DFT results

Ta<sub>3</sub>WS<sub>7</sub>Se (space group Cm, monoclinic), N<sub>i</sub> (q = 0) center, 36-atom supercell, elemental reference states
functional: DFT (LDA)
remark: doubtful: it includes the strain energy of another functional's geometry
energy of formation: 0.6 eV

MgPd<sub>3</sub>In<sub>3</sub> (space group R-3m, rhombohedral), v<sub>Pd</sub> (q = 0) center, 28-atom supercell, elemental reference states
functional: DFT-PBEsol
energy of formation: 1.1 eV

Sc4Al3N7 (space group C2/m), neutral Al vacancy (site 1 of 2), 42-atom cell, from the pure elements
functional: MS-B86bl
remark: doubtful: it includes the strain energy of another functional's geometry
energy of formation: 7.8 eV

TiAl<sub>2</sub> (space group I4/mmm, tetragonal), v<sub>Ti</sub> (q = 0) center, 27-atom host supercell, Ti-rich regime
functional: MACE-MPA-0 (machine-learned potential)
remark: doubtful: it relaxed to a cell whose proportions differ from the given one's by over 8%
energy of formation: 1.6 eV

CaPt<sub>3</sub>Si (space group I4mm, tetragonal), v<sub>Si</sub> (q = 0) center, 25-atom supercell, elemental reference states
functional: DFT-HSE06
remark: doubtful: it includes the strain energy of another functional's geometry
energy of formation: 3.8 eV

VPd<sub>14</sub>Ga (space group P4/mmm, tetragonal), Va<sub>Pd</sub> (q = 0) center (site 1 of 5), 32-atom supercell, elemental reference states
functional: r²SCAN+D3(BJ)-ATM
energy of formation: 1.4 eV

Ti<sub>5</sub>Mo<sub>3</sub> (space group Pmm2, orthorhombic), Mo<sub>Ti</sub> (q = 0) center (site 4 of 4), 32-atom host supercell, Mo-rich regime
functional: DFT-PBEsol
energy of formation: -0.2 eV

Y<sub>4</sub>GeBi<sub>2</sub>Te (space group P2/m, monoclinic), Bi<sub>Te</sub> (q = 0) center, 32-atom supercell, elemental reference states
functional: DFT-PBEsol
energy of formation: 1.4 eV

InGa<sub>5</sub>TeSe<sub>5</sub>, v<sub>Se</sub> (q = 0) center (site 1 of 5) in a sheet, 36-atom supercell, elemental reference states
functional: DFT-HSE06
remark: doubtful: it includes the strain energy of another functional's geometry
energy of formation: 2.8 eV

Ba<sub>3</sub>MnSn<sub>2</sub>O<sub>9</sub> (space group P-3m1, trigonal), v<sub>Sn</sub> (q = 0) center, 30-atom supercell, elemental reference states
functional: DFT-PBEsol
energy of formation: 7.7 eV

In2PSb (space group Pm), neutral In vacancy (site 5 of 6), 24-atom cell, from the pure elements
functional: PET-OMAD-S (machine-learned potential)
energy of formation: 2.4 eV

CsLiZrF<sub>6</sub> (space group P312, trigonal), He<sub>i</sub> (q = 0) center, 27-atom supercell, elemental reference states
functional: SevenNet-0 (machine-learned potential)
energy of formation: 0.2 eV

YCuAl (space group P-62m), neutral Cu vacancy (next to 3 Al and 6 Y), 27-atom cell, from the pure elements
functional: PET-OMAD-S (machine-learned potential)
energy of formation: 0.8 eV

Na2H4AlO4Cl (space group P4/nmm), neutral Al vacancy, 48-atom cell, from the pure elements
functional: DFT-PBEsol
energy of formation: 8.5 eV

Sn4GeSi9 (space group Cm), neutral Sn vacancy (site 4 of 4), 42-atom cell, from the pure elements
functional: r²SCAN+rVV10
remark: doubtful: a label or description may not fit the structure that was computed
energy of formation: 1.8 eV

Ti<sub>6</sub>NO (space group R-3, rhombohedral), v<sub>N</sub> (q = 0) center, 32-atom supercell, elemental reference states
functional: DFT-PBEsol
energy of formation: 4.3 eV

Pb<sub>2</sub>SSe (space group Cm, monoclinic), H<sub>i</sub> (q = 0) center, 36-atom supercell, elemental reference states
functional: r²SCAN+SOC
remark: doubtful: it includes the strain energy of another functional's geometry
energy of formation: 0.9 eV

In<sub>3</sub>Al<sub>5</sub>PAs<sub>7</sub> (space group R3m, rhombohedral), v<sub>Al</sub> (q = 0) center (site 5 of 5), 48-atom supercell, elemental reference states
functional: DFT-HSE06
remark: doubtful: it includes the strain energy of another functional's geometry
energy of formation: 4.9 eV

Cu<sub>7</sub>Al (space group Fm-3m, cubic), Al<sub>Cu</sub> (q = 0) center (next to 2 Al and 10 Cu), 32-atom host supercell, Cu-rich regime
functional: DFT-HSE06
remark: doubtful: it includes the strain energy of another functional's geometry
energy of formation: 0.4 eV

Hf2STe3 (space group C2/m), neutral Hf vacancy (8-fold site), 36-atom cell, from the pure elements
functional: r²SCAN+D3(BJ)
energy of formation: 5.3 eV

Al<sub>8</sub>P<sub>3</sub>As<sub>4</sub>Sb (space group Pm, monoclinic), v<sub>As</sub> (q = 0) center (site 3 of 4), 64-atom supercell, elemental reference states
functional: MACE-MPA-0+D3(BJ) (machine-learned potential)
energy of formation: 3.1 eV

AlB5P5As (space group Pm), neutral P vacancy (site 3 of 5), 24-atom cell, from the pure elements
functional: SevenNet-l3i5 (machine-learned potential)
remark: doubtful: the cell, or its vacuum, may be too small for this result
energy of formation: 3.6 eV

Nb<sub>4</sub>WCr<sub>3</sub>N<sub>4</sub> (space group P4mm, tetragonal), v<sub>Nb</sub> (q = 0) center (site 2 of 4), 48-atom supercell, elemental reference states
functional: r²SCAN+rVV10
energy of formation: 3.7 eV

VFe<sub>4</sub>Au (space group F-43m, cubic), Va<sub>Fe</sub> (q = 0) center, 24-atom supercell, elemental reference states
functional: DFT-r2SCAN
remark: doubtful
energy of formation: 1.3 eV

Ta<sub>2</sub>W<sub>2</sub>S<sub>3</sub>Se<sub>5</sub> (space group Pm, monoclinic), v<sub>W</sub> (q = 0) center (next to 1 S and 5 Se), 24-atom supercell, elemental reference states
functional: TM
remark: doubtful: it includes the strain energy of another functional's geometry
energy of formation: 4.8 eV

SrGa4O7 (space group Pmn21), neutral Sr interstitial, 48-atom cell, from the pure elements
functional: DFT-PBEsol
energy of formation: -0.4 eV

Si<sub>4</sub>GeSn<sub>3</sub> (space group R3, rhombohedral), Sn<sub>Ge</sub> (q = 0) center, 32-atom supercell, elemental reference states
functional: mBEEF
remark: doubtful: it includes the strain energy of another functional's geometry
energy of formation: -0.1 eV

Sc<sub>4</sub>AsSb<sub>3</sub> (space group Cmmm, orthorhombic), H<sub>i</sub> (q = 0) center, 32-atom supercell, elemental reference states
functional: DFT (LDA)
remark: doubtful: it includes the strain energy of another functional's geometry
energy of formation: 0.5 eV

Fe<sub>8</sub>Co<sub>7</sub>Ni (space group I4/mmm, tetragonal), v<sub>Co</sub> (q = 0) center (site 4 of 4), 32-atom supercell, elemental reference states
functional: MACE-MPA-0 (machine-learned potential)
energy of formation: 1.7 eV

Ta<sub>4</sub>CrFe<sub>3</sub> (space group P4/mmm, tetragonal), v<sub>Ta</sub> (q = 0) center (next to 8 Fe), 32-atom supercell, elemental reference states
functional: r²SCAN+rVV10
energy of formation: 4.1 eV

Sr<sub>3</sub>Pd<sub>6</sub>Bi<sub>2</sub>Sb (space group P-3m1, trigonal), v<sub>Pd</sub> (q = 0) center, 36-atom supercell, elemental reference states
functional: MACE-MPA-0 (machine-learned potential)
energy of formation: 0.7 eV

Rh<sub>2</sub>NiInC (space group P4/mmm, tetragonal), v<sub>Ni</sub> (q = 0) center, 30-atom supercell, elemental reference states
functional: PET-OMat-S (machine-learned potential)
energy of formation: 0.6 eV